First-principles data

copper chromium sulfide (Cu2CrS4) (space group #121) (at 2 gigapascals) was studied in LDA, where its computed E_g (direct) equals 0.600 eV.